Computed values

We ran r²SCAN+rVV10 on the reaction As-As + HCl → As-Cl + H-As of one molecule with one As-As bond in amorphous-phase As2Se3 (at one 2.53 Å bond picked for a low product, with the attacked As bonded to 2 Se and 1 As, and the leaving As to 1 Se and 2 As at angles of 85° and 95° to the bond, in the product) (remark: a learned potential made the glass) and found that its Bader charge of the attacked As is 0.78 e, its Bader charge of the leaving As is 0.44 e, its Bader charge of the molecule's Cl is -0.50 e and its Bader charge of the transferred H is -0.21 e.